Calculated properties

Ti2Mo [I4/mmm], Zr substituting for Ti, 1 in 18 by MACE-MPA-0 (machine-learned potential) -> substitution energy E_sub 0.17 eV
In7GaSe5S3 [P3m1, No. 156], antimony atom occupying a sulfur lattice site (site 3 of 3), 1 in 12 by r2SCAN+D3(BJ) -> a-axis length 3.953 Å, lattice parameter c 33.16 Å, avg. dopant–NN distance (3 neighbors) 2.735 Å, volume change per atom 0.961 %
Ag2GaAlO4 (silver gallium aluminum oxide) [I-4, No. 82], neutral hydrogen at an interstitial site, 32-atom cell by HSE -> theoretical largest energy gap near the Fermi level 1.682 eV, theoretical electronic gap between occupied and empty levels 0.000 eV
PtCoO2 [R-3m], Re substituting for Co, 1 in 7 by LDA -> max. atomic spin moment ms 1.446 μ_B
YRhGe (yttrium rhodium germanide) [Pnma, No. 62], (110) surface plane, 7.2 Å film by MACE-MPA-0 (machine-learned potential) -> γ_surf 1.45 J/m²
kesterite Cu2ZnGeS4 [I-4], Ir substituting for Zn, 1 in 4 by MS0 -> total spin magnetic moment of the cell 3 μ_B, max. atomic spin moment ms 1.357 μ_B
In2SnGeTe4 [P2/m], neutral Ge vacancy, 32-atom cell by BLYP -> density of states within about 0.4 eV of the Fermi energy 0.407 states/eV per atom
Cu2GeS2Se(010) surface [Imm2, No. 44], 11.2 Å film by HISS -> theoretical lowest direct band-gap energy E_dir 1.224 eV
SrRuIrO6 [P312], neutral Kr interstitial, 27-atom cell, from the pure elements by r2SCAN+D3(BJ) (remark: doubtful) -> defect formation energy 4.38 eV
TaVFe2P2 (tantalum vanadium iron phosphide) [Pmn2_1, No. 31] by r²SCAN -> E_f -0.71 eV/atom
IrPTe [Pca2_1, No. 29] by r²SCAN -> harmonic average of the effective mass of holes over crystal directions 0.427 m_0
In2TeMoO8 [Cmmm, No. 65] by HSE -> theoretical lowest direct band-gap energy E_dir 1.003 eV, harmonic average of the effective mass of holes over crystal directions 0.255 m_0